First-principles data

amorphous Ta₂O₅ with 4.7 OH per 100 Å² of surface, reaction O-[C5H13O2Si]* + MoCl5 → O-MoCl4* + [C5H13O2Si]Cl at a full inhibitor layer of trimethoxy(propyl)silane (bound by Si(nPr)(OMe)3 + H* → SiC5H13O2* + CH4O; 1.6 per nm²), less one molecule per cell,, simulation cell cross-section 1.27 nm² by r2SCAN+rVV10 (remark: not checked against measurements; one patch of a glass that a learned potential made; other bonds change too; the slab has a lower form) -> reaction energy (from the separated reactants to the adsorbed products) -0.97 eV, reaction energy (from the separated reactants to the separated products) -0.04 eV
Si₀.₅Ge₀.₅(100) with Si–Ge dimers each carrying OH on the Si and H on the Ge, the OH alternating sides along the row, reaction O-H* + Ru(tmm)(CO)3 → O-Ru(CO)3(tmm·H)* (Ru(tmm)(CO)3 = tricarbonyl(trimethylenemethane)ruthenium), simulation cell cross-section 1.22 nm² by HSE06-D3(BJ)//r2SCAN+rVV10 (remark: not checked against measurements; one random arrangement of the alloy) -> reaction energy (from the separated reactants to the adsorbed products) -0.66 eV